Computed values

compound & symmetry & system & method & remark & result \\
\hline
Zr3CN2 & P-6m2, hexagonal & oxygen atom occupying a carbon lattice site (OC), 1 in 6 & DFT-PBEsol & - & electronic DOS in a window of about ±0.4 eV centered on the Fermi energy 0.272 states/eV per atom \\
Pt3HfMg2 & P-3m1, trigonal & (10-10) slab, 3.9 Å film & DFT-HSE06 & doubtful: it includes the strain energy of another functional's geometry & surface energy 1.57 J/m2 \\
SbP & P-1 & sheet, 2 layers & DFT (LDA) & - & electronic DOS in a window of about ±0.2 eV centered on the Fermi energy 0.147 states/eV per atom \\
Zn2Ir2B & P4/mbm, tetragonal & (100) slab, 5.7 Å film & DFT (LDA) & - & electronic DOS in a window of about ±0.2 eV centered on the Fermi energy 0.504 states/eV per atom \\
NiBa3O4 & R-3c, rhombohedral & sodium atom occupying a barium lattice site (NaBa), 1 in 12 & SCAN+rVV10 & - & net magnetic moment of the simulation cell (spin only) 9 μ_B; largest on-site spin moment 1.567 μ_B \\
CrSrF6 & R-3m, rhombohedral & (11-20) slab, 7.1 Å film & MS0 & doubtful: it includes the strain energy of another functional's geometry & surface energy 0.02 J/m2 \\
enargite-type Cu3SbS4 & - & tantalum atom occupying an antimony lattice site (TaSb), 1 in 4 & optB88-vdW & doubtful: it includes the strain energy of another functional's geometry & substitutional energy -3.06 eV \\
ZnAu4LaMg2 & R-3m, rhombohedral & (11-20) slab, 4.5 Å film & DFT-HSE06 & - & electronic DOS in a window of about ±0.2 eV centered on the Fermi energy 0.455 states/eV per atom \\
2H-AlAgO2 & - & gold atom occupying a silver lattice site (AuAg), 1 in 8 & DFT-HSE06 & doubtful: it includes the strain energy of another functional's geometry & substitutional energy 0.18 eV \\
NiFeMn2 & I-4m2, tetragonal & - & DFT-r2SCAN & doubtful & E_form 0.07 eV/atom \\
CaBa2B2Se6 & C2/m, monoclinic & - & DFT-PBEsol & - & E_form -1.14 eV/atom \\
Ta5Te2 & I4/mmm, tetragonal & - & HSE12s & - & electronic DOS in a window of about ±0.2 eV centered on the Fermi energy 0.469 states/eV per atom \\